Computed values

r²SCAN gives interstitial B near the interface of HfO2/SiO2 on Si(001) (model 2) (0.0 Å into the amorphous SiO2 from interface 3, the second interface of SiO2 with HfO2, bonded to 2 O at charge +3, bonded to 2 Hf + 1 O at charge -1, Fermi level at the VBM of Si, against α-rhombohedral B) (remark: one site in one model; includes a wider rearrangement of the stack; not converged with the cell's size; its depth differs with its charge; not checked against measurements) a formation energy (charge +3) of 2.45 eV.